[RPBE//rev-vdW-DF2] CH2CH dissociation into CH2 and CH on the Ni-terminated (100) surface of δ-Ni2Si (lattice axes b < a < c): transition-state energy relative to the adsorbed reactant = 1.42 eV